According to transition-state theory on RPBE//r2SCAN+rVV10, the reaction SiH3CH3(g) → SiH2CH3* + H* (dissociative adsorption) at neighbouring atoms of two dimers in one row (bare Si and bare Si) on 2×1-reconstructed Si(001), otherwise H-terminated (2.36 nm² cell) (remark: r2SCAN+rVV10 missed its lab check on barriers) has a base-10 logarithm of the per-site rate (s⁻¹, per free site) of barrier crossing from the gas at 1 Torr and 400 °C of 0.8, a base-10 logarithm of the per-site rate (s⁻¹, per free site) of barrier crossing from the gas at 1 Torr and 600 °C of 1.2, a base-10 logarithm of the per-site rate (s⁻¹, per free site) of barrier crossing from the gas at 1 Torr and 800 °C of 1.4 and a base-10 logarithm of the per-site rate (s⁻¹, per free site) of barrier crossing from the gas at 1 Torr and 1000 °C of 1.6.
According to transition-state theory on HSE06-D3(BJ)//r2SCAN+rVV10, the etch step (*O)3SiH + HF(g) → (*O)3SiF + H2(g) (HF replacing H) on α-cristobalite SiO2(101) with 4.9 single silanols per nm² (1.63 nm² cell) (remark: r2SCAN+rVV10 missed its lab check on barriers) has a log10 reaction rate (s⁻¹ per free site, from gas, 1 Torr, 250 °C) of -8.8, a log10 reaction rate (s⁻¹ per free site, from gas, 1 Torr, 600 °C) of -4.1, a base-10 logarithm of the first-order rate constant in s⁻¹ for reaction of the adsorbed reactant at 25 °C of -17.9, a base-10 logarithm of the first-order rate constant in s⁻¹ for reaction of the adsorbed reactant at 250 °C of -4.8 and a base-10 logarithm of the first-order rate constant in s⁻¹ for reaction of the adsorbed reactant at 600 °C of 2.2.
According to transition-state theory on rev-vdW-DF2//r2SCAN+rVV10, the reaction Ge2H6(g) → GeH3* + GeH3* (dissociative adsorption; GeH3 goes to the Ge atom and GeH3 to the Si atom) at two neighbouring rebonded atoms at a step's foot (bare Si and bare Ge) on otherwise H-covered Si(001)-2×1 with rebonded SB steps (4.73 nm² cell) (remark: r2SCAN+rVV10 missed its lab check on barriers) has a base-10 logarithm of the per-site rate (s⁻¹, per free site) of barrier crossing from the gas at 1 Torr and 400 °C of 3.2, a base-10 logarithm of the per-site rate (s⁻¹, per free site) of barrier crossing from the gas at 1 Torr and 600 °C of 2.9, a base-10 logarithm of the per-site rate (s⁻¹, per free site) of barrier crossing from the gas at 1 Torr and 800 °C of 2.7, a base-10 logarithm of the per-site rate (s⁻¹, per free site) of barrier crossing from the gas at 1 Torr and 1000 °C of 2.6, a log₁₀ of the first-order rate constant for reaction from the adsorbed state, in s⁻¹, at 400 °C of 8.5 and a log₁₀ of the first-order rate constant for reaction from the adsorbed state, in s⁻¹, at 600 °C of 9.4.
At the transition-state theory on rev-vdW-DF2//r2SCAN+rVV10 level, the reaction P(SiH3)3(g) + Cl* → P(SiH3)2* + SiH3Cl(g) (exchange with a surface group; the two bonds swap partners) at a surface Ge atom on Ge(001)-(2×1)-Cl surface (2.56 nm² cell) (remark: not checked against measurements) shows a base-10 logarithm of the per-site rate (s⁻¹, per free site) of barrier crossing from the gas at 1 Torr and 300 °C of -4.8, a base-10 logarithm of the per-site rate (s⁻¹, per free site) of barrier crossing from the gas at 1 Torr and 400 °C of -4.2, a base-10 logarithm of the per-site rate (s⁻¹, per free site) of barrier crossing from the gas at 1 Torr and 500 °C of -3.8, a log₁₀ of the first-order rate constant for reaction from the adsorbed state, in s⁻¹, at 300 °C of 5.1, a log₁₀ of the first-order rate constant for reaction from the adsorbed state, in s⁻¹, at 400 °C of 6.0 and a log₁₀ of the first-order rate constant for reaction from the adsorbed state, in s⁻¹, at 500 °C of 6.6.